{"compound": "ScInZr₂N₄", "space_group": "No. 160", "system": "gallium substitutional on indium (Ga(In)), site fraction 1/4", "method": "r²SCAN", "substitution energy E_sub [eV]": -0.19}
{"compound": "Mg3ZnO4", "space_group": "P21/m", "system": "P substituting for O (next to 3 Mg and 3 Zn), 1 in 16", "method": "PBE", "substitution energy E_sub [eV]": 6.79}
{"compound": "InGa₃O₆", "space_group": "No. 8", "system": "nitrogen substitutional on oxygen (N(O)) (site 6 of 6), site fraction 1/18", "method": "r²SCAN", "substitution energy E_sub [eV]": 4.47}
{"compound": "Mg3ZnN", "space_group": "R-3m", "system": "In substituting for Zn, 1 in 7", "method": "PBE", "substitution energy E_sub [eV]": -0.06}
{"compound": "GaAlO3", "space_group": "R32", "system": "Ce substituting for Al, 1 in 8", "method": "PBE", "remark": "doubtful", "substitution energy E_sub [eV]": 1.53}
{"compound": "B2 ScAl", "space_group": "No. 221", "system": "titanium substitutional on scandium (Ti(Sc)), site fraction 1/16", "method": "PBEsol", "substitution energy E_sub [eV]": 0.61}
{"compound": "LiSb", "space_group": "No. 123", "system": "gallium substitutional on lithium (Ga(Li)), site fraction 1/16", "method": "rev-vdW-DF2", "substitution energy E_sub [eV]": 1.37}
{"compound": "In₃GaN₄", "space_group": "No. 156", "system": "magnesium substitutional on gallium (Mg(Ga)), site fraction 1/4", "method": "PET-OMAD-S (machine-learned potential)", "substitution energy E_sub [eV]": 0.03}
{"compound": "WGeSi", "space_group": "No. 107", "system": "aluminum substitutional on germanium (Al(Ge)), site fraction 1/9", "method": "PET-OMat-S (machine-learned potential)", "substitution energy E_sub [eV]": -0.60}
{"compound": "YFe₂Si₂", "space_group": "No. 139", "system": "antimony substitutional on silicon (Sb(Si)), site fraction 1/10", "method": "PET-OMat-S (machine-learned potential)", "substitution energy E_sub [eV]": 1.37}
{"compound": "Sn₃CuO₄", "space_group": "No. 99", "system": "gallium substitutional on copper (Ga(Cu)), site fraction 1/4", "method": "r²SCAN", "remark": "doubtful: it includes the strain energy of another functional's geometry", "substitution energy E_sub [eV]": -1.62}
{"compound": "Sn₃PbSe₄", "space_group": "No. 221", "system": "indium substitutional on tin (In(Sn)), site fraction 1/12", "method": "PET-OMat-S (machine-learned potential)", "substitution energy E_sub [eV]": 0.04}
{"compound": "TiSnS4", "space_group": "P2/m", "system": "Bi substituting for Ti, 1 in 4", "method": "MACE-MPA-0 (machine-learned potential)", "remark": "doubtful: it includes the strain energy of another functional's geometry", "substitution energy E_sub [eV]": 3.59}
{"compound": "LiTi₃S₆", "space_group": "No. 164", "system": "tin substitutional on titanium (Sn(Ti)) (site 2 of 2), site fraction 1/9", "method": "PBE+D3(BJ)", "substitution energy E_sub [eV]": 3.65}
{"compound": "beta-InSe", "space_group": "P63/mmc", "system": "Ge substituting for In, 1 in 16", "method": "PBE+D3(BJ)", "substitution energy E_sub [eV]": 1.24}
{"compound": "3C-SiC", "space_group": "F-43m", "system": "In substituting for Si, 1 in 27", "method": "PBEsol", "substitution energy E_sub [eV]": 4.47}
{"compound": "PdSe₂ (palladium diselenide)", "space_group": "No. 205", "system": "cobalt substitutional on palladium (Co(Pd)), site fraction 1/8", "method": "PBE", "substitution energy E_sub [eV]": 0.02}
{"compound": "Li₄Mg₃Cd", "space_group": "No. 166", "system": "copper substitutional on magnesium (Cu(Mg)) (8-fold site), site fraction 1/12", "method": "PBEsol", "remark": "doubtful: it includes the strain energy of another functional's geometry", "substitution energy E_sub [eV]": 0.60}
{"compound": "Ge₃Si₅", "space_group": "No. 156", "system": "phosphorus substitutional on germanium (P(Ge)) (site 3 of 3), site fraction 1/12", "method": "revPBE", "substitution energy E_sub [eV]": 0.36}
{"compound": "Sb₂Se₂Te", "space_group": "No. 160", "system": "bismuth substitutional on tellurium (Bi(Te)), site fraction 1/7", "method": "PBE+D3(BJ)", "substitution energy E_sub [eV]": 0.61}
{"compound": "C (carbon)", "system": "substitutional boron atom (B(C)) in a sheet, site fraction 1/54", "method": "SevenNet-0 (machine-learned potential)", "substitution energy E_sub [eV]": 0.33}
{"compound": "Cu₃NbSe₄ (copper niobium selenide)", "space_group": "No. 111", "system": "tantalum substitutional on niobium (Ta(Nb)), at a (001) biaxial strain of -3% (ordered structure's axes), site fraction 1/4", "method": "PBEsol", "substitution energy E_sub [eV]": 0.12}
{"compound": "CoNi₃Si₈", "space_group": "No. 123", "system": "iron substitutional on nickel (Fe(Ni)) (site 2 of 2), site fraction 1/12", "method": "SevenNet-l3i5 (machine-learned potential)", "substitution energy E_sub [eV]": -0.63}
{"compound": "Al4PAs3", "space_group": "Amm2", "system": "Sn substituting for As (site 2 of 2), 1 in 12", "method": "PBEsol", "substitution energy E_sub [eV]": 2.39}